Computed values

r2SCAN gives Zr2TiV6Mn3 [Immm, no. 71] (uniaxial strain ε = -1% along [001]) an atomic volume of 14 A^3/atom.
r2SCAN predicts that VNb3C2N2 [P3m1, no. 156] has an atomic volume of 11 A^3/atom.
PBEsol gives NbMoB2 [Amm2, no. 38] a min. optical phonon freq. at Γ (imag. as negative) of 212.9 cm-1.
HSE06+D3 gives Bi2Si3Se9 [P6_3/m, no. 176] a computed Eg^dir of 2.213 eV.
HSE06 gives SrCaY4O8 [F-43m, no. 216] ((001)-plane biaxial strain: -2.4%, cell clamped out of plane) a computed Eg^dir of 5.970 eV.
PBEsol gives ScPb2TaO6 [P21/c] (at 6 GPa) a computed band-gap energy of 2.5 eV.
r2SCAN predicts that UCo4Al [F-43m, no. 216] has a heat of formation of -0.1 eV per atom.
PBEsol predicts that BaNiGe2 [Cmcm, no. 63] has a theoretical density of 6.750 g/cm3, a mean nearest-neighbor separation of 2.626 Å, a lattice parameter a of 4.554 Å, a b lattice parameter of 17.30 Å, a c-axis lattice parameter of 4.262 Å and an average first-shell bond length around the Ge site of 2.473 Å.